First-principles data

formula, case, method, remark, segregation energy from its most stable site in bulk Mo (negative if bound) (most stable site) [eV]
P-decorated Σ3 (112)[11̄0] coherent twin boundary of bcc Mo, areal solute density 1.37 atoms/nm², r2SCAN meta-GGA, this method missed its lab check, -0.47